Computed values

BiCoGaO6 [#163]
functional: r2SCAN+U+rVV10
total magnetic moment per atom: 0.0 μ_B/atom

TiCu3P2 [P-3m1]
functional: r2SCAN+rVV10
atomic volume: 14 Å^3/atom